{"compound": "Cu2ZnSiS4", "space_group": "Pmn21", "method": "r2SCAN meta-GGA", "calculated Kane energy E_P of the lowest direct interband transition [eV]": 0.71}